compound & space group & system & method & remark & result & measured \\
\hline
Ca3Y2Sb4 & I4/mmm & - & DFT (r2SCAN) & - & net magnetic moment μ 0.00 μB/atom & - \\
Nb11B2N5 & Pmn21 & - & DFT (PBEsol) & - & shear modulus G 141.6 GPa; Young modulus 362 GPa & - \\
Mg$_{5}$I$_{2}$O$_{12}$ & R$\bar{3}$ & - & DFT (r2SCAN) & - & V/N 10.6 Å³/atom & - \\
Mg7VO8 & R-3m & - & r2SCAN+U & - & formation energy from the elements -2.93 eV atom⁻¹ & - \\
Bi$_{2}$O$_{3}$ & Fdd2 & - & DFT (r2SCAN) & - & formation energy from the elements -1.20 eV atom⁻¹ & Bi2O3 (monoclinic, P21/c): formation enthalpy = -574 kJ/mol (298 K) \\
PrEuTiO4 & Pccn & - & r2SCAN+U & 4f moments left out; the magnetic order is undecided & highest magnetic moment on any atom 6.62 μB; magnetisation μ$_{0M}$ 0.00 T; FM stabilisation energy against the most favourable competing order -1 meV per magnetic atom & - \\
Cu$_{8}$Y$_{7}$LuGe$_{8}$ & P3m1 & spin-restricted & r2SCAN+rVV10 & - & B$_{0}$ 87 GPa & - \\
TiSbCO$_{5}$ & Cmce & - & r2SCAN+U+rVV10 & - & formation energy from the elements -2.02 eV atom⁻¹ & - \\
BiCoGeO5 & P21/c & - & r2SCAN+U+rVV10 & - & mass per unit volume 7.94 g/cm^3; energy above the lowest-energy combination of other phases 29 meV atom⁻¹ & - \\
TiAlScO$_{5}$ & Pnnm & - & DFT (r2SCAN) & - & mass per unit volume 3.15 g/cm^3; energy above the lowest-energy combination of other phases 100 meV atom⁻¹; E$_{coh}$ per atom 6.70 eV atom⁻¹ & - \\
Zr2Re3Zn & P63/mmc & - & DFT (r2SCAN) & - & formation energy from the elements -0.39 eV atom⁻¹ & - \\
CrFeO$_{3}$ & Pnma & - & r2SCAN+U & - & B$_{0}$ 169 GPa & - \\
ordered Fe$_{5}$Ge$_{1.5}$Si$_{1.5}$ & P$\bar{6}$2m & - & DFT (r2SCAN) & - & V/N 12.0 Å³/atom & - \\
Zr4C3 & I41/acd & - & DFT (r2SCAN) & - & V/N 15.0 Å³/atom & - \\
KTcO$_{5}$As & Pna2$_{1}$ & - & DFT (r2SCAN) & - & net magnetic moment μ 0.00 μB/atom & - \\
Ga3VO6 & R3 & - & r2SCAN+U & - & shear modulus G 83.4 GPa; Young modulus 223 GPa & - \\
Mo$_{7}$C$_{2}$ & Cmcm & - & DFT (r2SCAN) & - & formation energy from the elements 0.04 eV atom⁻¹ & - \\
Sb$_{2}$Si$_{3}$S$_{6}$ & I$\bar{4}$3m & - & r2SCAN+rVV10 & - & calculated band-gap energy 1.52 eV & - \\
La$_{2}$Sr$_{3}$Sb$_{4}$ & Pnma & - & DFT (r2SCAN) & - & formation energy from the elements -1.37 eV atom⁻¹ & - \\
BeAu$_{5}$VSb$_{3}$ & Pmm2 & - & r2SCAN+rVV10 & - & mass per unit volume 12.02 g/cm^3; energy above the lowest-energy combination of other phases 67 meV atom⁻¹; E$_{coh}$ per atom 3.68 eV atom⁻¹; DOS at the Fermi level 0.36 per eV per atom & - \\
Ni$_{4}$ZnO$_{5}$ & C2/m & - & r2SCAN+U & - & net magnetic moment μ 0.00 μB/atom & - \\
ordered AgHg$_{0.5}$Zn$_{0.5}$Br$_{2}$ & I$\bar{4}$2m & - & hybrid DFT (HSE06) & - & calculated minimum vertical gap between the valence and conduction bands 2.92 eV; calculated band gap with SOC 1.75 eV & - \\
HfInAg$_{3}$O$_{5}$ & Cc & - & DFT (r2SCAN) & - & V/N 14.9 Å³/atom & - \\
Al$_{13}$Fe$_{2}$Nb$_{5}$ & I4/m & - & DFT (PBEsol) & - & mass per unit volume 5.02 g/cm^3; DOS at the Fermi level 0.30 per eV per atom & - \\
La4SbO4I & Cmmm & (021) surface & r2SCAN+D4 & - & E$_{surf}$ 0.92 J/m² & - \\
Fe$_{7}$O$_{12}$H$_{5}$ & Cm & - & r2SCAN+U+rVV10 & the magnetic order is undecided & highest magnetic moment on any atom 4.02 μB; magnetisation μ$_{0M}$ 0.14 T; FM stabilisation energy against the most favourable competing order -127 meV per magnetic atom & - \\
Mn$_{4}$Nb$_{3}$ZrSb$_{4}$ & P$\bar{4}$3m & - & DFT (PBEsol) & - & mass per unit volume 8.16 g/cm^3; energy above the lowest-energy combination of other phases 167 meV atom⁻¹; DOS at the Fermi level 0.52 per eV per atom & - \\
MnB4 & Pnnm & - & DFT (r2SCAN) & - & mass per unit volume 4.53 g/cm^3; energy above the lowest-energy combination of other phases -34 meV atom⁻¹; E$_{coh}$ per atom 5.83 eV atom⁻¹; DOS at the Fermi level 0.05 per eV per atom & MnB4 (monoclinic): density = 4.45 g/cm³ (theoretical density from lattice) \\
MgBa$_{2}$C$_{6}$O$_{6}$N$_{6}$ & R$\bar{3}$ & - & DFT (r2SCAN) & - & shear modulus G 35 GPa; Young modulus 89 GPa & - \\
Nb$_{2}$Ba$_{5}$RbTe$_{10}$ & I422 & - & DFT (r2SCAN) & - & shear modulus G 13 GPa; Young modulus 34 GPa & - \\
Y2TaS5 & P-3 & - & r2SCAN+rVV10 & - & highest magnetic moment on any atom 0.34 μB; magnetisation μ$_{0M}$ 0.00 T; FM stabilisation energy against the most favourable competing order -25 meV per magnetic atom & - \\
Ti$_{3}$BO & Cmcm & - & DFT (r2SCAN) & - & B$_{0}$ 196 GPa & - \\